Computed values

At the HSE06 level, Sr2Li2AsPO8 in Amm2 shows a calculated smallest direct gap of 5.637 eV.

At the HSE06 level, tetragonal Au₂ZnSiO₄ in No. 82 (remark: doubtful) shows a calculated smallest direct gap of 0.838 eV.

According to HSE03+SOC, rhombohedral Cd₅STe₄ in No. 160 has a calculated smallest direct gap of 0.663 eV.

According to r2SCANh, AlBP2 in R3m (+2% uniaxial strain along [0001]) has a calculated smallest direct gap of 2.466 eV, an energy relative to the unstrained cell of 5.383 meV/atom and a uniaxial stress, positive in tension of 5.402 GPa.

At the HISS level, orthorhombic Ga₄PAsSb₂ in No. 25 shows a calculated smallest direct gap of 1.330 eV and a hole mass (harmonic mean over directions) of 0.151 m_e.

At the HSE06 level, rhombohedral Cd₂HfSnO₆ in No. 146 (-3% biaxial strain in the (0001) plane) shows a calculated smallest direct gap of 3.784 eV.

At the RS-DDH level, rhombohedral InGaAl₂N₄ in No. 166 (-1% biaxial strain in the (0001) plane) shows a calculated smallest direct gap of 4.051 eV.

According to r2SCAN, RbYS2 in P63/mmc (+2.25% biaxial strain in the (10-10) plane) has a calculated smallest direct gap of 3.376 eV.